When I-adsorbed Au(100) (θ = 5.9 I/nm², initially adsorbate-free surface) (1.34 nm² supercell) is calculated with r²SCAN+rVV10 (remark: from a provisional projection), the mean I-Au ICOHP (added I bonded to 2 Au) is -1.57 eV and the mean I-Au bond order ICOBI (added I bonded to 2 Au) is 0.31.
When the metathesis reaction MoBr4 + Al(CH3)3 → Mo(CH3)Br3 + Al(CH3)2Br in the gas phase is calculated with ωB97X-D3(BJ), the Mo-C distance (new bond in the first product) is 2.05 Å, the Mo-C Mayer bond order (new bond in the first product) is 1.16, the Hirshfeld charge on the Mo in the first product is 0.54 e, the Al-Br distance (new bond in the second product) is 2.27 Å, the Al-Br Mayer bond order (new bond in the second product) is 1.12 and the Hirshfeld charge on the Al in the second product is 0.55 e.
When Al on In's site next to Mo on In's site in bixbyite In2O3 (space group Ia-3) (charge +2, spin 1/2, on the In site with 6 O at a mean 2.18 Å and the In site with 6 O at a mean 2.19 Å, about C1 symmetry, nucleus: In with 6 O at 2.12 to 2.38 Å, 3.35 Å from the atom with the most spin) is calculated with r²SCAN on HSE06 geometries, the quadrupole coupling eQVzz/h of ¹¹⁵In is -132 MHz and the net spin on the atom (in its Voronoi cell) is 0.002 electrons.
When Sc on Ti's site next to Sc on Ti's site in tetragonal SrTiO3 (space group I4/mcm) (charge 0, atom: Sc with 6 O at 1.98 to 2.55 Å, part of the defect) is calculated with PBEsol ΔSCF on r²SCAN geometries (remark: such values missed their lab check, which had only other elements), the core-level Sc 2p binding-energy shift (relative to Sc on Ti's site at charge -1) is 0.08 eV.
We ran HSE on oxygen vacancy near the a-ZrO2/a-SiO2 interface (layer: amorphous ZrO2, distance from interface 2: 4.7 Å, bonded atoms: 2 Zr) (remark: one site in one model) and found that its net spin moment (charge state 0) is 0.00 μB and its shortest distance across the vacancy, Zr-Zr (charge state 0) is 3.89 Å.
We ran rev-vdW-DF2 on Cl adsorbed on the Co/Si-terminated (100) surface of CoSi with 15.4 preadsorbed H atoms per nm² (supercell area of 1.17 nm²) and found that its shortest bond from adsorbate Cl to surface Si is 2.25 Å and its shortest bond from adsorbate Cl to surface Co is 2.39 Å.
We ran PBEsol ΔSCF on HSE06 geometries on an O atom (bonded to 2 Si at 1.60 to 1.61 Å with an angle of 155°; 5.3 Å from the defect's centre; 6.1 Å into the amorphous SiO2 from the other interface) at an O vacancy (charge +1; spin moment 1 μB; 4.6 Å into the amorphous SiO2 from the interface) in a stack of SiO2 on 4H-SiC(1-100) (remark: atoms' shifts narrowly missed their lab check; one small model of the interface; the mean of any spin-split line; atoms move off their sites) and found that its core-level O 1s binding-energy shift (relative to the same atom without the defect) is 0.14 eV.
When GaSb (F-43m) with Te on 3.12% of the Sb sites (5.5×10²⁰ cm⁻³) (periodic array of neutral dopants, at the undoped r2SCAN+rVV10 lattice, no spin-orbit coupling) is calculated with r²SCAN (remark: not checked against measurements), the shift of the valence band edge on doping (aligned at the host's cores) is -0.066 eV, the spectral weight kept by the valence band edge is 99 %, the share of the valence band edge on Te is 1.8 %, the shift of the conduction band edge on doping (aligned at the host's cores) is -0.071 eV, the spectral weight kept by the conduction band edge is 99 % and the share of the conduction band edge on Te is 2.8 %.
When amorphous AlN with one added Ti atom (net charge +2, Fermi energy at midgap, cell average over ground-state sites) is calculated with r²SCAN+rVV10 on r²SCAN geometries (remark: not checked against measurements; a learned potential made the glass), the solution energy (against bulk Ti) is 0.26 eV and the solution energy (against a free Ti atom) is -4.62 eV.
We ran RPBE ΔSCF on r²SCAN+rVV10 geometries on a C atom (in C2H6N; bonded to 3 H and N; one of 2 alike) of the adsorbed product of the step Hf(NMe2)4 → Hf(NMe2)3* + NMe2* on pristine ruthenium (0001) substrate (surface coverage 0.99 nm⁻²) (remark: not checked against measurements; the product may have lower forms) and found that its core-level C 1s binding-energy shift (relative to C bonded to 3 H and N in gaseous Hf(NMe2)4, a mean over 8 such atoms, after adding the adsorbate-free surface's work function) is -0.74 eV.
We ran r²SCAN+rVV10 on the 16-formula-unit anatase TiO2 cell containing 1 P_Ti and 1 N_O (lowest-energy config. found, stress σ = 0, s.g. P1) (remark: not checked against measurements) and found that its mean bond length of Ti is 1.939 Å, its effective coordination number of Ti is 5.7, its mean bond length of P is 1.570 Å and its effective coordination number of P is 4.
When one triplet O2 molecule in amorphous phase of GeO2 is calculated with PBE0-D3(BJ) on r²SCAN+rVV10 geometries (remark: not checked against measurements; a learned potential made the glass; the search can miss sites where the gas takes an electron or reacts; in some cells the barrier is only a lower bound for its path), the barrier to permeation (highest point of the easiest path through the glass, relative to the free gas, median over 5 cells) is 0.62 eV and the barrier to diffusion (highest point of the easiest path through the glass, relative to the lowest site, median over 5 cells) is 0.82 eV.
When the aqueous cleavage of the Hf-O bond of Hf(OH)3-OTi(OH)3 (a cluster model of doped or mixed HfO2) by F⁻ (3 further explicit waters, etchant at 1 mol/L, a path on which the metal first binds the new group) is calculated with ωB97M-V/SMD//B3LYP-D4 (remark: this method missed its lab check; the change with temperature is unreliable; the metal has fewer neighbors than in many solids, so may react far more easily than its film; the metal may hold too few waters; ωB97M-V's barriers on metals are below measured ones; forms with a further bridge, which can be much lower, were left out), the log10 of the Eyring rate per bond in s⁻¹ (80 °C, 1 mol/L of etchant) is 3.8.
We ran HSE06 ΔSCF on r²SCAN+rVV10 geometries on an N atom (in C4H13N2Si; bonded to 2 C and Si) of the adsorbed product of the step O-H* + SiH(NMe2)3 → O-SiH(NMe2)2* + HNMe2 on hydroxylated (-111) surface of monoclinic HfO2 (2.3 terminal OH/nm², 2.3 bridging OH/nm², 2.3 H2O/nm²) (surface coverage 0.76 nm⁻²) (remark: its lab check passed, but had no case like this; the product may have lower forms) and found that its core-level N 1s binding energy (from the vacuum level of the adsorbate-free surface, calibrated to one measured line) is 403.58 eV.
When a C atom (in C8H21HfN2S; bonded to 2 H, N and C; one of 4 alike) of the adsorbed product of the step O-Hf(NEt2)3* + H2S → O-Hf(NEt2)2(SH)* + HNEt2 (earlier: Hf(NEt2)4 binds at O-H and loses NEt2 as HNEt2) on (101) surface of α-cristobalite SiO2 with a single-silanol density of 4.9 nm⁻² (surface coverage 0.61 nm⁻²) is calculated with r²SCAN+rVV10 (remark: the product may have lower forms), the bond length C-H is 1.10 Å, the bond length C-N is 1.47 Å, the bond length C-C is 1.53 Å and the height above the adsorbate-free surface's top heavy atom is 2.1 Å.
When the aqueous cleavage of the Si-Ge bond of Si(GeH3)3-GeH3 (a cluster model of SiGe) by HF2⁻ with NH4⁺ (3 further explicit waters, etchant at 1 mol/L, its parts already together, direct path with no adduct) is calculated with r²SCAN-D4/SMD//B3LYP-D4 (remark: this method missed its lab check), the Gibbs energy of the reactant complex relative to the separated reactants (25 °C) is 28.2 kJ/mol, the Gibbs energy of the first transition state relative to the separated reactants (Si-F forms, Si-Ge breaks and H transfer, 25 °C) is 114.4 kJ/mol, the Gibbs energy of the intermediate relative to the separated reactants (with the bond broken and a new group on the center, 25 °C) is 101.1 kJ/mol, the Gibbs energy of the second transition state relative to the separated reactants (H transfer, 25 °C) is 102.8 kJ/mol and the Gibbs energy of the product complex relative to the separated reactants (25 °C) is 10.5 kJ/mol.
We ran PBEsol + non-self-consistent spin-orbit coupling on rescaled r²SCAN geometries on a free-standing (001) nanofilm (thickness 2.88 nm) of Al3Hf (space group I4/mmm) (D0_22, 13-layer slab with Al termination on both sides, T = 300 K, transport along [110]) (remark: not checked against measurements) and found that its ballistic conductance per width (Fermi level shifted by -0.2 eV) is 14.2 G₀/nm, its ballistic conductance per width (Fermi level shifted by -0.1 eV) is 14.1 G₀/nm, its ballistic conductance per width (Fermi level shifted by +0.1 eV) is 13.8 G₀/nm and its ballistic conductance per width (Fermi level shifted by +0.2 eV) is 13.3 G₀/nm.
When a Si-on-Hf antisite next to an O-site vacancy (Si_Hf–V_O) in hafnon (HfSiO4) (defect charge -1, C1 point symmetry) is calculated with HSE06 at r²SCAN's lattice, the mean distance from Si to 3 O neighbours (for the defect's Si) is 1.737 Å.
We ran B3LYP-D4/C-PCM on the aqueous oxidation of the Si-Sb bond of Si(OH)3-SbH2 (a cluster model of antimony-doped silicon) by peracetic acid (etchant conc. 1 M, single-step oxidation, 3 added explicit H₂O) (remark: this method missed its lab check) and found that its Gibbs energy rise at 25 °C (between the two points that set ωB97M-V's barrier) is 72.8 kJ/mol.
When Al(CH3)2Cl2 adsorbed on Al/Cu-terminated θ-CuAl2 (101) slab is calculated with rev-vdW-DF2, the shortest bond from adsorbate Cl to surface Al is 2.37 Å, the longest Al-C bond length within the adsorbate is 1.96 Å and the longest Al-Cl bond length within the adsorbate is 2.36 Å.
We ran HSE on F_i point defect near the interface of a-Al2O3 on a-InGaZn4O7 (charge-dependent bonding (+1: 1 Al + 1 Zn, -1: 2 Al), 0.1 Å within a-Al2O3 from interface 1) (remark: one site in one model; the defect moves or rebonds away from this site) and found that its net spin moment (charge state +1) is 0.00 μB, its length of the F atom's shortest bond, to Al (charge state +1) is 1.892 Å and its intrinsic atomic orbital (IAO) charge of the F atom (charge state +1) is -0.62 e.
We ran LAK ΔSCF on r²SCAN geometries on a Hf atom (bonded to 1 N at 2.01 Å and 6 O at 2.10 to 2.38 Å; bonded to the added N; 2.9 Å into the orthorhombic Hf0.5Zr0.5O2 from the electrode's outer plane that the polarization points towards) at N on O's site (4.0 Å into the orthorhombic Hf0.5Zr0.5O2 from the electrode's outer plane that the polarization points towards) in a stack of orthorhombic Hf0.5Zr0.5O2 thin film between (111)-oriented TiN electrodes, with 5.6 additional oxygen atoms per square nanometer (remark: atoms' shifts narrowly missed their lab check; one small model of the interface; the oxide has a head-to-head domain wall; without the defect, a final state screened by an electron from the metal, up to 1 eV under the poorly screened one; a final state screened by an electron from the metal, up to 1 eV under the poorly screened one; the frozen core made Hf's shifts 21% too large in test molecules) and found that its core-level Hf 4f binding-energy shift (relative to the same atom without the defect) is -0.11 eV.
We ran r²SCAN with semicore states on an In atom (bonded to 5 O at 2.06 to 2.30 Å) in amorphous InZnO_x (In/Zn = 1/2) (no defects, quench #4) (remark: such values missed their lab check, which had only other elements; a learned potential made the glass) and found that its quadrupole coupling C_Q of ¹¹⁵In is 182 MHz.
We ran BEEF-vdW on rev-vdW-DF2 geometries on an ordered monolayer of the carboxylic acid C13H23F3O2 (R-COOH → RCOO* + ½ H2, R = 12,12,12-trifluorododecyl) on pristine (111) facet of Al (remark: this kind of calculation missed its lab check) and found that its packing density with the lowest energy per molecule (out of 3.63, 4.15 and 4.84) is 3.63 molecules/nm².
We ran transition-state theory with Eckart tunneling on r²SCAN-D4//ωB97X-D3(BJ) on the gas-phase reaction Mo(MeCp)(CO)(NO) + Si(OH)(CH3)(OSiH3)2 → MoH(OSi(CH3)(OSiH3)2)(MeCp)(CO)(NO) (second reactant: a molecular model of a silanol beside a methyl; surface modeled: a low-k organosilicate) (remark: not checked against measurements; overstated, as the saddle lies below the reactants) and found that its log10 of the rate constant in cm³ molecule⁻¹ s⁻¹ (100 °C, high-pressure limit) is -10.1, its log10 of the rate constant in cm³ molecule⁻¹ s⁻¹ (200 °C, high-pressure limit) is -11.5, its log10 of the rate constant in cm³ molecule⁻¹ s⁻¹ (300 °C, high-pressure limit) is -12.5 and its log10 of the rate constant in cm³ molecule⁻¹ s⁻¹ (400 °C, high-pressure limit) is -13.2.
When a Hf atom occupying an Y lattice site (Hf_Y) in C-type Y2O3 (6-coordinate Y site, mean Y–O bond length 2.28 Å, spin-only moments 1 μB (charge 0) and 0 μB (charge -1), charge 0 in a higher-lying local minimum) is calculated with HSE (remark: a lower electronic state was found; such energies were too low in their lab check), the vertical photoionization energy (electron release from charge -1) is 1.59 eV.
We ran PBEsol on r²SCAN geometries on a Bi atom occupying a N lattice site (Bi_N) in TaN (space group P-62m) (chemical potentials bounded by the elemental phases or spontaneous vacancy formation, competing compounds not considered) (remark: not checked against measurements; may not be converged with the cell's size) and found that its solution energy (Ta-rich, Bi from bulk Bi) is 10.16 eV and its solution energy (N-rich, Bi from bulk Bi) is 12.85 eV.
We ran HISS on a P-on-In antisite (P_In) in cubic InP (space group F-43m) (N↑ − N↓ equivalent to 1 μB at q = +1 and 0 μB at q = 0, higher-lying local minimum at q = 0) (remark: from an extrapolated curve; such barriers missed their lab check, and real ones can be far lower) and found that its classical capture barrier from the configuration-coordinate curves (electron capture at charge +1) is 0.03 eV.
We ran r²SCAN+rVV10 on a bilayer of GaSe-type GaInS2 (S-Ga-In-S from the bottom) in AbbA AccA stacking (stacking sequence read from the bottom up, capital letters denote anions) (remark: not checked against measurements) and found that its energy relative to AbbA BaaB stacking is 71.80 meV per unit cell, its interlayer spacing between the facing atomic planes is 3.771 Å and its electrostatic potential step (vacuum above minus below) is -763.4 mV.
We ran HSE on a Si vacancy near the interface of Al2O3 on Si(001) (0.4 Å into the Si from interface 2, the lower (001) face of Si against Al2O3, at a site bonded to 2 O + 2 Si) (remark: one site in one model; includes a wider rearrangement of the stack; not converged with the cell's size; this method missed its lab check; includes rebonding) and found that its vertical level above valence band of Si (charge -1 to 0) is 0.22 eV, its relaxation energy after the vertical transition (charge -1 to 0) is 0.34 eV and its mass-weighted displacement ΔQ between the charge states (0/-1) is 9.1 amu^½ Å.
We ran r²SCAN on vacancy-assisted Li migration in W (space group Pm-3n) (substituting for W, as a complex with a vacant W site) and found that its Bader charge of Li (at the transition state) is 0.82 e, its magnetic moment of Li (at the transition state) is 0 μB, its relaxation volume (at the transition state) is -9.7 Å³ and its shortest Li-W distance (at the transition state) is 2.49 Å.
We ran transition-state theory with Eckart tunneling on PW6B95-D3(BJ)//ωB97X-D3(BJ) on the gas-phase ligand exchange TaH3Cp2 + AlCl3 → TaH3CpCl + AlCpCl2 (remark: not checked against measurements; the pair may be trapped as a complex) and found that its log10 of the rate constant in cm³ molecule⁻¹ s⁻¹ (100 °C, high-pressure limit) is -26.4, its log10 of the rate constant in cm³ molecule⁻¹ s⁻¹ (200 °C, high-pressure limit) is -24.0, its log10 of the rate constant in cm³ molecule⁻¹ s⁻¹ (300 °C, high-pressure limit) is -22.5 and its log10 of the rate constant in cm³ molecule⁻¹ s⁻¹ (400 °C, high-pressure limit) is -21.4.